Calculated properties

6 ML WSe2 with layer sequence (AbA)(BcB)(CaC)(AbA)(BcB)(CaC) (stacking written from the bottom layer up, anion sites capitalized) was studied in DFT-LDA (remark: not checked against measurements), where its interlayer distance between the facing atomic planes of layers 1 and 2 from the bottom equals 3.077 Å, its interlayer distance between the facing atomic planes of layers 2 and 3 from the bottom equals 3.086 Å, its interlayer distance between the facing atomic planes of layers 3 and 4 from the bottom equals 3.088 Å, its interlayer distance between the facing atomic planes of layers 4 and 5 from the bottom equals 3.086 Å and its interlayer distance between the facing atomic planes of layers 5 and 6 from the bottom equals 3.077 Å.
Within DD-r2SCAN, a hydrogen–vacancy defect pair (H_i–V_P) in zinc-blende gallium monophosphide in F-43m (lowest formation energy configuration for each q) (remark: not checked against measurements) is found to have a transition level ε(0/1-) measured from the VBM of 1.61 eV, a dε(0/-1)/dP, referenced to the VBM of 8 meV/GPa and a pressure coefficient of the (0/-1) transition level relative to the conduction band, as depth below the CBM of -26 meV/GPa.
Within DD-PBE0 on HSE06 geometries, a vacancy–indium defect pair (V_O–In_Hf) in monoclinic hafnium(IV) oxide in P2_1/c (charge 0, spin 1/2, on the O site with 3 Hf at a mean 2.08 Å, about C1 symmetry, nucleus: Hf with 6 O at 2.03 to 2.16 Å, 3.86 Å from the atom with the most spin) (remark: this charge is never the stable one; the isotropic part lacks core polarization) is found to have an isotropic hyperfine coupling constant of ¹⁷⁷Hf of 59.9 MHz and a ¹⁷⁷Hf dipolar HFC A_dip (A∥ = A_iso + 2A_dip) of 6.06 MHz.
the gas-phase reaction Zr(MeCp)2Me(OMe) + H2O → Zr(MeCp)2(OH)(OMe) + CH4 was studied in transition-state theory on ωB97M-V//PBE0-D3(BJ) (remark: not checked against measurements; the barrier from the reactants' complex may be much higher), where its log10 of the rate per molecule in s⁻¹ at a co-reactant partial pressure of 100 Pa and 200 °C equals -3.5, its log10 of the rate per molecule in s⁻¹ at a co-reactant partial pressure of 100 Pa and 300 °C equals -2.5 and its log10 of the rate per molecule in s⁻¹ at a co-reactant partial pressure of 100 Pa and 400 °C equals -1.8.
Within r2SCAN ΔSCF on HSE06 geometries, an O atom (bonded to 2 Si at 1.63 to 1.67 Å with an angle of 141°; 3.4 Å from the defect's centre; 1.0 Å into the amorphous SiO2 from the Si0.75Ge0.25/SiO2 interface at the channel's upper face) at a Si dangling bond (backed by two Si and one Ge) (charge 0; spin moment 1 μB; 0.5 Å into the Si0.75Ge0.25 from the Si0.75Ge0.25/SiO2 interface at the channel's upper face) in a stack of HfO2/SiO2 on Si0.75Ge0.25(001) strained to Si (remark: atoms' shifts narrowly missed their lab check; one small model of the interface; the alloy is an ordered stand-in; the mean of any spin-split line) is found to have a ΔBE of O 1s (reference: mean line inside the a-SiO2 on top of the channel, defect absent) of -0.73 eV.
Within DFT-LDA, Ruddlesden-Popper Sr5Ti4O13 ((001) film at -2% biaxial strain, space group Ccce, the ideal Ruddlesden-Popper cell's axes a ≤ b) (remark: not checked against measurements) is found to have a lattice constant a of 3.771 Å, a unit cell parameter b of 3.771 Å, a cell parameter along the c axis of 36.113 Å, a formula-unit volume of 256.76 Å^3 and a mean octahedron–anion–octahedron bond angle of 169.5 degrees.
Within ωB97M-V//ωB97X-D3(BJ), the gas-phase dissociative electron attachment e⁻ + WOCl4(OMe2) → WOCl4⁻ + Me2O (remark: not checked against measurements) is found to have a thermodynamic threshold (T = 0 K) of -3.10 eV.
Within r2SCAN+rVV10, the etch step (*O)2SiF(OH) + HF(g) + H2O(g) → (*O)SiF2(OH) + *OH + H2O(g) (HF breaking the Si-O back bond, with H2O as the proton's relay) on hydroxylated (0001) surface of α-quartz SiO2 with 9.7 geminal silanol groups nm⁻² (simulation cell with a 1.44 nm² cross-section parallel to the surface) (remark: this method missed its lab check on barriers; a higher saddle may lie on the way; the saddle covers only a later part of the step) is found to have an E_a from the adsorbed state of 1.34 eV and an energy of the transition state relative to the isolated reactants of 0.25 eV.
Within PBE0-D3(BJ)/SMD//B3LYP-D4 with 12 explicit outer waters, the binding of C4H4O5²⁻ to [Zn(H2O)6]²⁺ yielding [Zn(C4H4O5)(H2O)5] + H2O in aqueous solution (ligand, in any protonation state: L-malate) (remark: the same calculation in ωB97M-V/SMD missed its lab check; the method's mean absolute error on like measurements is 2.2 log units) is found to have a common logarithm of the equilibrium binding constant at 25 °C of 7.2.
Within HSE06 on r2SCAN geometries, an In atom (neighbours O at 2.04, 2.05, 2.11 and 2.14 Å; nearest metal Ga at 3.35 Å; 4.82 Å from the defect) at an O vacancy (charge +1; the missing O was bonded to 3 Ga; nearest metals Ga at 1.9 Å, Ga at 2.1 Å, Ga at 2.3 Å, Ga at 3.3 Å and In at 3.4 Å) in amorphous indium-gallium oxide (1:1 In:Ga) (remark: not checked against measurements; a learned potential made the glass; the structure isn't a minimum in HSE06; it may ionize in a larger cell; this method's Ga and In couplings were 30 to 70% too small in two measured radicals; the isotropic part lacks core polarization; this form is never the stable one in HSE06) is found to have a ¹¹⁵In isotropic hyperfine coupling constant of 120 MHz, a smallest-magnitude principal value of the ¹¹⁵In hyperfine tensor of 117 MHz, a second-strongest principal hyperfine coupling to the indium-115 nucleus of 118 MHz and a ¹¹⁵In hyperfine coupling tensor principal component (largest in magnitude) of 126 MHz.
perovskite SrTiO3 ((001) film at -0.5% biaxial strain, space group Cm, pseudocubic axes a ≤ b, single domain at 0 K and fixed strain) was studied in DFT (PBEsol) (remark: the same calculation in r2SCAN+rVV10 missed its lab check; functionals disagree over twofold along one direction; functionals disagree on whether it's polar; the cell is polar, so this may be a frozen ferroelectric's response; its symmetry isn't settled; omits the quantum motion that keeps real SrTiO3 non-polar), where its lowest principal static dielectric constant equals 163, its intermediate principal component of the diagonalized static dielectric tensor equals 620 and its lower bound on the highest principal static permittivity equals 3200.
An arsenic dopant on an oxygen site in cubic yttrium sesquioxide was studied in r2SCAN meta-GGA, where its shortest As–Y separation, defect charge -1 equals 2.54 Å and its off-centre displacement of the As atom at charge -1 equals 0.67 Å.